DFT results

AcOH/Cu(111) (clean surface), undissociated, 1.14 molecules/nm²
functional: r²SCAN+rVV10
remark: this method missed its lab check
adsorption energy (negative if bound): -0.67 eV